Computed values

According to r²SCAN+SOC, a neutral Zn_Mg center in MgHfCuZn (F4̄3m, cubic) (32 atoms per supercell) has a DOS within ~0.4 eV of EF of 0.332 states/eV per atom.

According to HSE, a slab model of the (001) surface of PdAu₂Cu₂Zn₂ (slab thickness of about 12 Å, indexed in the ordered cell, Au atoms nearest the surface replaced with Cd) has a theoretical energy band gap of 0.00 eV.

At the HSE level, a neutral Ca vacancy in Ca2RhPt3 (R-3m) (24-atom cell, from the pure elements) (remark: doubtful: it includes the strain energy of another functional's geometry) shows an E_f of 2.80 eV.

According to MS1, RuCo₃Si₄ (P4/mmm, tetragonal) has a DOS within ~0.4 eV of EF of 0.632 states/eV per atom.

According to r²SCAN, a neutral Va_Nb center in NbV₅Mo₂ (I4/mmm, tetragonal) (32 atoms per supercell, pure elements as reference) has an E_f of 2.84 eV.

At the r²SCAN+rVV10 level, a neutral Cl_Mn center in Tl₂MnCl₂Br₄ (I4/mmm, tetragonal) (36 atoms per supercell, pure elements as reference) (remark: doubtful: the cell's symmetry or starting geometry may have kept it from a lower structure) shows an E_f of 7.05 eV.

According to HSE, SrMgAg₂Zn₂ (P3̄m1, trigonal) has a theoretical energy band gap of 0.00 eV.

At the r²SCAN+rVV10 level, a Co_Ir center (next to 2 Fe, 8 Ir and 2 Pt) in FeIr₆Pt (P4/mmm, tetragonal) (1-in-24 replacement) (remark: doubtful: it includes the strain energy of another functional's geometry) shows a substitutional energy of 0.03 eV.